DFT results

detailed balance with unit sticking on r2SCAN+rVV10//rev-vdW-DF2 run on surface-bound Al(C2H5)2F on aluminum-terminated Al3Ta(110) (remark: the same calculation in rev-vdW-DF2 missed its lab check on binding energies) finished: log10 of the desorption rate constant in s⁻¹ (200 °C) = -2.1, log10 of the desorption rate constant in s⁻¹ (300 °C) = 1.5, log10 of the desorption rate constant in s⁻¹ (400 °C) = 4.0
r2SCAN run on AlN (space group P63mc, hexagonal), B4 structure, tensile axis ∥ [0001], uniaxial stress state finished: volume change (at 1% tensile strain) = 0.6 %, volume change (at 2.5% tensile strain) = 1.6 %, volume change (at 5% tensile strain) = 3.4 %, volume change (at 7.5% tensile strain) = 5.3 %, volume change (at 10% tensile strain) = 7.4 %, volume change (at 12.5% tensile strain) = 9.6 %
LAK on r2SCAN geometries run on low-density amorphous InGaZnO4 (5.53 g/cm³), H on metal at an O vacancy holding one H (charge +1) (remark: such values missed their lab check, which had only other elements; a learned potential made the glass; some sites aren't minima in HSE06; some sites include a lasting rearrangement of the glass) finished: size of the quadrupole coupling C_Q of ²H (mean over 24 sites) = 0.064 MHz, size of the quadrupole coupling C_Q of ²H (lowest of 24 sites) = 0.032 MHz, size of the quadrupole coupling C_Q of ²H (highest of 24 sites) = 0.086 MHz, scatter (1σ) of the size of the quadrupole coupling C_Q of ²H (over 24 sites) = 0.014 MHz, size of the quadrupole coupling C_Q of ²H (mean over the 7 sites where it's bonded to 1 Ga and 1 Zn) = 0.069 MHz, size of the quadrupole coupling C_Q of ²H (mean over the 5 sites where it's bonded to 2 In) = 0.055 MHz
r2SCAN with a full core hole run on amorphous In-Zn-O with In:Zn = 1:3, O atom (neighbours Zn at 1.94 Å (which has 4 O), Zn at 2.02 Å (5 O), Zn at 2.03 Å (4 O), Zn at 2.07 Å (4 O)), sample 2, generated by quenching, no defect introduced, smeared by 1 eV, energy axis anchored to the peak position measured for ZnO (remark: such values missed their lab check; a learned potential made the glass) finished: onset of the O K-edge absorption (where the cross-section reaches 0.25 Mb) = 532.11 eV, centroid of the O K-edge absorption (over 528 to 548 eV) = 538.59 eV, peak energy of the O K-edge absorption (1st of 3 peaks) = 534.0 eV, peak energy of the O K-edge absorption (2nd of 3 peaks) = 542.3 eV, peak energy of the O K-edge absorption (3rd of 3 peaks) = 546.9 eV
PBEsol (partly with r2SCAN force constants) + T-matrix and Boltzmann transport run on cubic AsB (space group F-43m, cubic), Fe_B, +1 charge state, 1 × 10²⁰ defects per cm³, excluding phonon scattering by free carriers (remark: the same calculation in r2SCAN missed its lab check on dopants that give free carriers; from a small supercell, whose images affect the defect strongly) finished: mean phonon-defect scattering rate (1.5 THz) = 0.37 ns⁻¹, mean phonon-defect scattering rate (2 THz) = 1.4 ns⁻¹, mean phonon-defect scattering rate (3 THz) = 38 ns⁻¹, mean phonon-defect scattering rate (4 THz) = 90 ns⁻¹, mean phonon-defect scattering rate (6 THz) = 52 ns⁻¹, mean phonon-defect scattering rate (8 THz) = 30 ns⁻¹
transition-state theory with Eckart tunneling on ωB97M-V//ωB97X-D3(BJ) run on gas-phase reaction Mo(cyclo[CH2CHCHCHCHCHCH])(CO)2 + SiH3NHSiH3 → MoH(cyclo[CH2CHCHCHCHCHCH])(N(SiH3)2)(CO)2, second reactant: a molecular model of an imide bridge; surface modeled: silicon nitride (remark: not checked against measurements) finished: log10 of the reaction probability per collision (100 °C, high-pressure limit) = -7.0, log10 of the reaction probability per collision (200 °C, high-pressure limit) = -6.9, log10 of the reaction probability per collision (300 °C, high-pressure limit) = -6.9, log10 of the reaction probability per collision (400 °C, high-pressure limit) = -6.8
r2SCAN-D4//ωB97X-D3(BJ) run on gas-phase protolysis Ru(C2H5)Cp(CO)2 + N2H4 → Ru(NH2NH)(C2H5)(CO)2 + CpH (remark: the same calculation in ωB97M-V missed its lab check on activation energies; the saddle lies below the separated products; part of the path wasn't followed, so the barrier may be higher) finished: activation enthalpy at 298 K (from separated reactants, singlet path) = 64.2 kJ/mol
r2SCAN run on w-GaN, (0001) film, biaxial in-plane strain of 0% (remark: the same calculation in r2SCAN+rVV10 missed its lab check) finished: optical permittivity perpendicular to c = 5.37, optical permittivity along c = 5.53